We ran DD-PBE0 on HSE06 geometries on Mn_Ga–F_N in α-GaN (charge -1, spin 5/2, about C1 symmetry, nucleus: Ga with 4 N at 1.91 to 1.96 Å, 3.19 Å from the atom with the most spin) (remark: the isotropic part lacks core polarization) and found that its isotropic hf interaction constant a of ⁶⁹Ga is 10.2 MHz and its axial hyperfine coupling constant b of ⁶⁹Ga (with A∥ = a + 2b) is 0.70 MHz.